| Formula | Symmetry | System | Method | Remark | Result | experimental value |
|---|---|---|---|---|---|---|
| HfS2 (hafnium sulfide) | R-3m | in the MoS2 lattice | rVV10 | - | density of states N(E) averaged over approximately EF ± 0.2 eV 0.247 states/eV per atom; mean Fermi velocity ⟨vF⟩ 5.295 10⁵ m/s | - |
| Zr3Se (zirconium selenide) | Cmcm | - | r²SCAN | - | density of states N(E) averaged over approximately EF ± 0.2 eV 0.542 states/eV per atom | - |
| Hf6Bi2As | P-62m | - | MS-B86bl | - | density of states N(E) averaged over approximately EF ± 0.2 eV 0.730 states/eV per atom | - |
| Co-Ni-Cu compound Co4NiCu | P-6 | - | HSEsol | - | density of states N(E) averaged over approximately EF ± 0.2 eV 0.389 states/eV per atom; spin polarization near the Fermi level -42.17 %; highest spin moment of any atom 2.170 μ_B | - |
| Ta-W-Mn compound Ta5WMn4 | P4/mmm | 3 GPa | optPBE-vdW | - | density of states N(E) averaged over approximately EF ± 0.2 eV 0.519 states/eV per atom | - |
| ordered ZrAs0.25P0.75 | Pm-3m | in the Am4AsP3 lattice | HSE06 | doubtful | density of states N(E) averaged over approximately EF ± 0.2 eV 0.471 states/eV per atom | - |
| TaNbTe (tantalum niobium telluride) | P4mm | - | N12-SX | - | density of states N(E) averaged over approximately EF ± 0.2 eV 0.608 states/eV per atom | - |
| Fe-Mn-Pd compound Fe2MnPd | Fm-3m | - | PBEsol | doubtful | density of states N(E) averaged over approximately EF ± 0.2 eV 1.445 states/eV per atom; spin polarization near the Fermi level -5.00 % | - |
| Co-Ni-Mn compound CoNi3Mn2 | P3m1 | - | PBEsol | - | density of states N(E) averaged over approximately EF ± 0.2 eV 1.282 states/eV per atom; spin polarization near the Fermi level -35.71 %; highest spin moment of any atom 1.621 μ_B | - |
| Ni2AuIn | P4/mmm | +1.5% biaxial strain in the (100) plane, other dimensions held | r²SCAN | - | density of states N(E) averaged over approximately EF ± 0.2 eV 0.315 states/eV per atom; mean Fermi velocity ⟨vF⟩ 3.853 10⁵ m/s; energy relative to the unstrained structure 6.571 meV/atom; average in-plane normal stress (+ tensile, − compressive) 4.946 GPa | - |
| Ag-Cu compound AgCu | P4/mmm | under uniaxial strain of +2% in the [100] direction | HSE06 | - | density of states N(E) averaged over approximately EF ± 0.2 eV 0.226 states/eV per atom; mean Fermi velocity ⟨vF⟩ 15.41 10⁵ m/s | - |
| Ni-Ag-Al compound Ni2AgAl4 | R-3m | - | HSE06 | - | density of states N(E) averaged over approximately EF ± 0.2 eV 0.341 states/eV per atom | - |
| Sc2SnSb (scandium tin antimonide) | Cmcm | - | r2SCAN-L | - | density of states N(E) averaged over approximately EF ± 0.2 eV 0.400 states/eV per atom | - |
| Ti-Co compound TiCo | Pm-3m | - | PBEsol | not the ground state | density of states N(E) averaged over approximately EF ± 0.2 eV 1.112 states/eV per atom; mean Fermi velocity ⟨vF⟩ 3.162 10⁵ m/s; spin polarization near the Fermi level 13.94 %; highest spin moment of any atom 0.756 μ_B | - |
| PdCo3SiGe3 | Cm | under biaxial strain of -2.4% in the (100) plane, other dimensions fixed | HSE06 | - | density of states N(E) averaged over approximately EF ± 0.2 eV 0.245 states/eV per atom; energy relative to the unstrained structure 19.53 meV/atom; average in-plane normal stress (+ tensile, − compressive) -10.53 GPa | - |
| AlZnSbO | P4/nmm | - | WC | - | density of states N(E) averaged over approximately EF ± 0.2 eV 0.365 states/eV per atom | - |
| CrPt5 | P4/mmm | +0.5% biaxial strain in the (001) plane | PBEsol+SOC | - | density of states N(E) averaged over approximately EF ± 0.2 eV 1.165 states/eV per atom | - |
| Ir-Cu-Al compound Ir5CuAl4 | P4/mmm | (001) in-plane biaxial strain of -1% | optB88-vdW | - | density of states N(E) averaged over approximately EF ± 0.2 eV 0.263 states/eV per atom | - |
| PtV2S6 (platinum vanadium sulfide) | C2/m | under uniaxial strain of +1% in the [010] direction | rVV10 | - | density of states N(E) averaged over approximately EF ± 0.2 eV 0.198 states/eV per atom; energy relative to the unstrained structure 0.854 meV/atom; uniaxial stress (tension positive) 1.456 GPa | - |
| Bi2Te3-type In2Te3 | - | - | r2SCAN+rVV10 | - | density of states N(E) averaged over approximately EF ± 0.2 eV 0.229 states/eV per atom | - |
| U-Pd-Sn compound UPd4Sn | F-43m | - | r²SCAN | - | density of states N(E) averaged over approximately EF ± 0.2 eV 1.317 states/eV per atom; spin polarization near the Fermi level 42.00 %; highest spin moment of any atom 2.293 μ_B | - |
| Ir4N (iridium nitride) | Pm-3m | - | PBEsol | - | density of states N(E) averaged over approximately EF ± 0.2 eV 1.426 states/eV per atom; C44 46.83 GPa | - |
| Co-Ta-Mo compound CoTaMo4 | Cmmm | in the TiTaMo4 lattice | r²SCAN | - | density of states N(E) averaged over approximately EF ± 0.2 eV 0.785 states/eV per atom; spin polarization near the Fermi level 13.95 %; highest spin moment of any atom 1.989 μ_B | - |
| Pd-Fe compound PdFe | Pm-3m | in the CoFe lattice | PBEsol | - | density of states N(E) averaged over approximately EF ± 0.2 eV 1.319 states/eV per atom; mean Fermi velocity ⟨vF⟩ 3.057 10⁵ m/s; spin polarization near the Fermi level -75.71 %; highest spin moment of any atom 2.694 μ_B | unstrained PdFe (CuAuI type, P4/mmm): ordered moment 2.85 μB (for Fe) |
| TiVN2 (titanium vanadium nitride) | R-3m | under uniaxial strain of -2.4% in the [11-20] direction | MS-PBEl | - | density of states N(E) averaged over approximately EF ± 0.2 eV 0.512 states/eV per atom; mean Fermi velocity ⟨vF⟩ 4.955 10⁵ m/s | - |
| Sn2As2Se | R-3m | - | LDA | - | density of states N(E) averaged over approximately EF ± 0.2 eV 0.514 states/eV per atom | - |
| In2B2P3As | P3m1 | - | LDA | - | density of states N(E) averaged over approximately EF ± 0.2 eV 0.319 states/eV per atom | - |
| NbC2 (niobium carbide) | P6/mmm | - | HSEsol | - | density of states N(E) averaged over approximately EF ± 0.2 eV 0.378 states/eV per atom; mean Fermi velocity ⟨vF⟩ 9.734 10⁵ m/s | - |
| ScZr5 | Cm | at 2 GPa | HSE06 | - | density of states N(E) averaged over approximately EF ± 0.2 eV 0.502 states/eV per atom | - |
| Ti2GaN | P63/mmc | +2.25% uniaxial strain along [0001] | LDA | - | density of states N(E) averaged over approximately EF ± 0.2 eV 0.415 states/eV per atom | - |
| CaPt2AlGa | P4/nmm | - | r²SCAN | - | density of states N(E) averaged over approximately EF ± 0.2 eV 0.386 states/eV per atom; modulus of rigidity (Hill average) 41.47 GPa; Young's modulus (Voigt–Reuss–Hill average) 111.5 GPa; C11 149.5 GPa; C12 99.68 GPa; C13 98.70 GPa | - |
| NbVI6 (niobium vanadium iodide) | P-31m | under uniaxial strain of -1.5% in the [11-20] direction | rev-vdW-DF2 | doubtful: the cell isn't fully relaxed | density of states N(E) averaged over approximately EF ± 0.2 eV 0.660 states/eV per atom; spin polarization near the Fermi level 71.19 %; highest spin moment of any atom 2.119 μ_B; energy relative to the unstrained structure -3.684 meV/atom; uniaxial stress (tension positive) -0.225 GPa | - |